{"compound": "SbTe₂", "space_group": "P3̄m1", "method": "optB86b-vdW", "ρ_calc [g/cm3]": 6.58, "signed distance to the hull of all other phases (positive above) [meV per atom]": 58, "density of states at the Fermi energy [per eV per atom]": 0.67}
{"compound": "vanadium sulfide V₅S₈", "space_group": "C2/m", "method": "r2SCAN meta-GGA", "ρ_calc [g/cm3]": 3.76, "signed distance to the hull of all other phases (positive above) [meV per atom]": -21, "E_coh [eV per atom]": 4.81, "experimental value": "density 3.9 g/cm³ (single crystal, F2/m setting, measured density)"}
{"compound": "MoOF₃", "space_group": "Cmcm", "method": "r2SCAN meta-GGA", "ρ_calc [g/cm3]": 4.39, "signed distance to the hull of all other phases (positive above) [meV per atom]": -22, "E_coh [eV per atom]": 4.81}
{"compound": "NaAsTe₂", "space_group": "C2", "method": "r2SCAN+rVV10", "ρ_calc [g/cm3]": 4.88, "signed distance to the hull of all other phases (positive above) [meV per atom]": 26, "E_coh [eV per atom]": 2.72}
{"compound": "Te₂O₅", "space_group": "P2₁", "method": "r2SCAN meta-GGA", "ρ_calc [g/cm3]": 5.58, "signed distance to the hull of all other phases (positive above) [meV per atom]": -7, "E_coh [eV per atom]": 3.68, "experimental value": "density 5.69 g/cm³"}
{"compound": "ordered AuTe₀.₅S₀.₅", "space_group": "Cm", "method": "r2SCAN+D4", "ρ_calc [g/cm3]": 9.30, "signed distance to the hull of all other phases (positive above) [meV per atom]": 23}
{"compound": "silver indium fluoride Ag₂InF₆", "space_group": "P321", "method": "r2SCAN meta-GGA", "ρ_calc [g/cm3]": 5.40, "signed distance to the hull of all other phases (positive above) [meV per atom]": 27, "E_coh [eV per atom]": 3.42, "density of states at the Fermi energy [per eV per atom]": 0.28}
{"compound": "Ge₄Se₉", "space_group": "Pca2₁", "method": "r2SCAN+D4", "ρ_calc [g/cm3]": 4.31, "signed distance to the hull of all other phases (positive above) [meV per atom]": 4}